First-principles data

With r²SCAN+rVV10, we obtain for Mn in place of Al at the 180° domain wall on (11-20) in wurtzite AlN (the armchair inversion boundary, charge -1, one defect per 107 Å² of wall) (remark: not checked against measurements; uncorrected for its images' field, which can attract the wall) a defect binding energy at the domain wall, where positive values favour binding of 0.020 eV and a magnitude of the defect energy difference between the two domains of 0.000 eV. Calculations on a single Ir adatom on Au(111) with r²SCAN+rVV10 (remark: functionals disagree on its spin) yield a shortest distance to an Au atom at the most stable adsorption site of 2.55 Å, a z$_{ad}$ − z$_{top}$(clean) at the lowest-energy site of 1.75 Å, a Bader charge in the ground-state adsorption site of 0.03 e, an abs(m$_{s}$) of the adatom from Hirshfeld partitioning, lowest-energy adsorption site of 1.38 μB and an energy cost of moving from the fcc to the hcp hollow of 0.085 eV. Calculations on one impact of a neutral 25 eV C atom on reconstructed β-Si$_{3}$N$_{4}$(0001) without any termination (target at 0 K, bombarded at normal incidence, line of incidence 1.78 Å from N (0.8 Å below the surface) and 0.46 Å from Si (1.9 Å below), depth zero at the highest host atom, negative on the vacuum side) with r²SCAN molecular dynamics (remark: one trajectory, not a mean) yield a potential energy gain after 0.4 fs of -0.25 eV, a potential energy gain after 3.6 fs of -0.58 eV, a potential energy gain after 6.7 fs of -0.87 eV, a potential energy gain after 9.8 fs of 0.00 eV, a potential energy gain after 13.4 fs of 14.21 eV and a potential energy gain after 14.5 fs of 16.37 eV. Calculations on V on Ru's site at the basal ⟨a⟩ edge dislocation in Ru [P63/mmc] (Burgers vector 1/3⟨11-20⟩, line along ⟨1-100⟩, glide plane (0001), one defect per 9.3 Å of line) with PBEsol yield a distance between V and its closest neighboring atom in the bulk of 2.62 Å and a Löwdin charge of V in the bulk of 0.35 e. With rev-vdW-DF2, we obtain for the dissociation of adsorbed SiHCl$_{3}$ into adsorbed SiCl$_{3}$ and H on the F-covered, Si-terminated Mo$_{3}$Si(110) surface (14.8 F nm⁻²) (simulation cell of 1.35 nm² in the surface plane) (remark: this method missed its lab check on clean surfaces' barriers; the surface itself rearranges; the layer rearranges into a lower form than its reference; the layer has a lower arrangement that the search missed; counts from the reactant's rearranged layer; the top may be too high, as its layer is in a higher form than the reactant's; may include a further rebuilding of the surface; the barrier may be too low, as DFT didn't follow the whole path) an energy barrier for the surface reaction from the adsorbed initial state of 1.42 eV. With LAK on r²SCAN geometries, we obtain for ZnSe (F-43m) with Br replacing 3.12% of the Se atoms (6.9×10²⁰ cm⁻³) (periodic dopants in charge state q = 0, undoped lattice parameters from r2SCAN, w/o SOC) (remark: not checked against measurements) an rms electron–impurity matrix element times supercell volume at momentum transfer 0.55 Å⁻¹, 1.38 eV from the band edge of 32 eV Å³. Calculations on the $\mathrm{V_{C}}$-$\mathrm{Al_{Si}}$ associate in 3C-silicon carbide [F$\bar{4}$3m, no. 216] (lowest-energy structure taken separately for each charge) with r2SCAN (remark: not checked against measurements) yield a defect relaxation volume for q = 0 of 1.5 Å^3, a minimum dE_f/dε over defect orientations for biaxial tensile strain in the (001) plane, charge state 0 of -67 meV/%, a max. slope of formation energy vs. (001) biaxial tensile strain across orientational variants of the defect, charge 0 of 48 meV/%, a lowest slope of formation energy vs. tensile strain among defect orientations, uniaxial stress along [110], charge 0 of -78 meV/% and a dE_f/dε for uniaxial stress ∥ [110] (ε > 0 in tension, q = 0, max. over orientations) of 39 meV/%. With PBEsol, we obtain for layered hexagonal phase of GaN containing beryllium at 8.33% and silicon at 8.33% of the cation sites, constrained to stay flat (fully relaxed, single Ga$_{40}$Be$_{4}$Si$_{4}$N$_{48}$ SQS) (remark: not checked against measurements) an energy difference from the wurtzite phase, E − E$_{wurtzite}$ of 433.1 meV per formula unit.